Computed values

- the reaction OH* → H* + O* on Ir(100): r2SCAN+rVV10//rev-vdW-DF2 (remark: not checked against measurements) reaction energy at infinite separation of the adsorbed species 0.02 eV
- bare Ge(100), with buckled dimers (p(2×2)), reaction TiCl3* → TiCl2* + Cl* (further dissociation; following TiCl4 → TiCl3* + Cl*; the grafted Ti is bonded to two Ge of the surface), 1.28 nm² cell: rev-vdW-DF2//r2SCAN+rVV10 (remark: not checked against measurements; a state may be no true minimum) reaction energy ΔE 1.31 eV
- SiH<sub>3</sub>CH<sub>3</sub>* → SiH<sub>2</sub>CH<sub>3</sub>* + H* step on a CoSi(100) slab with Co/Si termination and 0.6 iPr-dad per nm² already adsorbed, 1.56 nm² cell, iPr-dad: 1,4-diisopropyl-1,4-diazabutadiene: rev-vdW-DF2 (remark: not checked against measurements; an adsorbed state may be short-lived; it may split as it lands) reaction energy at infinite separation of the adsorbed species -0.55 eV
- the reaction Si3H8* → SiH3SiHSiH3* + H* on Si-terminated C54-TiSi2(111) precovered with 5.9 I per nm², 1.36 nm² cell: r2SCAN+rVV10//rev-vdW-DF2 (remark: not checked against measurements; it may split as it lands; the surface itself rearranges; the layer rearranges into a higher form than its reference, and a lower one may exist; the layer has a lower arrangement that the search missed) reaction energy at infinite separation of the adsorbed species 0.13 eV
- the reaction Rh(CH2CHCH2)(CO)2* + O* → Rh(CH2CHCH)(CO)2* + OH* on Rh(100): r2SCAN+rVV10//rev-vdW-DF2 (remark: this method puts whole depositions too far uphill) reaction energy at infinite separation of the adsorbed species -0.23 eV
- α-cristobalite SiO2(101) with 4.9 single silanols per nm², reaction O-GeI3* + H → O-GeI2* + HI (ligand's removal by a hydrogen atom; following O-H* + GeI4 → O-GeI3* + HI; the grafted Ge is bonded to one O of the surface), 1.63 nm² cell: RPBE//r2SCAN+rVV10 (remark: not checked against measurements) reaction energy after byproduct desorption, relative to the separated reactants -1.19 eV, reaction energy ΔE from non-interacting reactants to adsorbed products, desorption not included -1.07 eV, energy change on desorption of the product molecule (adsorbed → gas) -0.12 eV
- a-AlN, reaction Al-N + CH3OH → Al-OCH3 + H-N of one molecule with one Al-N bond, at one 1.9 Å bond picked for a low transition state, with the attacked Al bonded to 4 N, and the leaving N to 5 Al at angles of 85°, 96°, 104° and 133° to the bond: r2SCAN on r2SCAN+rVV10 geometries (remark: the same calculation in r2SCAN+rVV10 missed its lab check on reaction energies; a learned potential made the glass; other bonds change too; the search is unsure in glasses with a metal; the attacked bond doesn't fully break) energy of reaction from the separated gas molecule and glass, negative when energetically favored 3.16 eV
- reaction Ru(acac)2(CO)2* + H* → Ru(acac)(CO)2* + Hacac* on Al/Ru-terminated RuAl(110), Hacac: acetylacetone (enol), acac: acetylacetonate: rev-vdW-DF2 (remark: this method puts whole depositions too far uphill) reaction energy at infinite separation of the adsorbed species -0.82 eV
- reaction Ni(dmap)2* + H* → Ni(dmap)* + Hdmap* on Al-terminated Ni2Al3(10-11), Hdmap: 1-dimethylamino-2-propanol, dmap: 1-dimethylamino-2-propoxide: rev-vdW-DF2 (remark: this method puts whole depositions too far uphill) reaction energy at infinite separation of the adsorbed species 0.80 eV
- the reaction SiF2I2* → SiF2I* + I* on Si/Ti-terminated Ti5Si3(0001): r2SCAN+rVV10//rev-vdW-DF2 (remark: not checked against measurements; run without spin, with rev-vdW-DF2's change with spin added; the program warned about an electronic state; an adsorbate has partly split) reaction energy at infinite separation of the adsorbed species -2.05 eV
- (100)-oriented Si<sub>0.5</sub>Ge<sub>0.5</sub> with a 2×1 surface whose dimer atoms each carry one H, etch step (*Si)Si(OH)3 + H2O(g) → *SiH + Si(OH)4(g) (H2O breaking the last Si-Si back bond; once the site has reacted with 2 H2O), Si–O = 1.63/1.64/1.64 Å and Si–Si = 2.35 Å at the reacting Si before scission of its 2.35 Å bond, 1.22 nm² supercell: HSE06-D3(BJ)//r2SCAN+rVV10 with a ωB97M-V cluster correction (remark: not checked against measurements; may include the relief of strain in an etched pit; one random arrangement of the alloy) reaction energy ΔE<sub>r</sub> (free reactants → free products) -1.05 eV, adsorbed product complex energy with respect to the isolated reactants -1.55 eV, energy required to desorb the volatile reaction product 0.50 eV
- the reaction AlH(CH3)Cl* → AlH(CH3)* + Cl* on Al-terminated NiAl(100): RPBE//rev-vdW-DF2 (remark: this method puts whole depositions too far uphill) reaction energy at infinite separation of the adsorbed species -0.35 eV
- dissociation of adsorbed SiHI<sub>3</sub> into adsorbed SiHI<sub>2</sub> and adsorbed I on Ni-terminated δ-Ni<sub>2</sub>Si(100), axes ordered b < a < c, at a PF<sub>3</sub> precoverage of 2.9 nm⁻², cell cross-section 1.05 nm^2: optB88-vdW//rev-vdW-DF2 (remark: not checked against measurements; the layer rearranges into a higher form than its reference, and a lower one may exist; an adsorbate has partly split; an adsorbed state may be short-lived) reaction energy at infinite separation of the adsorbed species -0.95 eV
- BPSG (Si<sub>28</sub>B<sub>6</sub>P<sub>4</sub>O<sub>75</sub> model, Si:B:P = 14:3:2), reaction P=O + HCl → P(Cl)-OH of one molecule with one P=O bond, 1.45 Å P=O bond (chosen for low TS and low product), P attacked with 4 O neighbours, the O of the double bond with 1 P neighbours: rev-vdW-DF2 on r2SCAN+rVV10 geometries (remark: the same calculation in r2SCAN+rVV10 missed its lab check on reaction energies; the glass is a bond-switching model) energy of reaction from the separated gas molecule and glass, negative when energetically favored 0.26 eV
- (111) face of β-PbF<sub>2</sub>, ligand transfer F* + SiHCl(CH3)2 → Cl* + SiHF(CH3)2, which hands Cl to a top Pb atom (originally bonded to 7 F), 1.35 nm^2 surface supercell: r2SCAN+rVV10 (remark: not checked against measurements; may include a rearrangement of the surface; other bonds change too) energy change from the most tightly bound state found to the separated products 0.59 eV
- CH<sub>3</sub>CH(a) → CH<sub>2</sub>CH(a) + H(a) on HfN(100)-Hf/N: rev-vdW-DF2 (remark: not checked against measurements) reaction energy at infinite separation of the adsorbed species -0.22 eV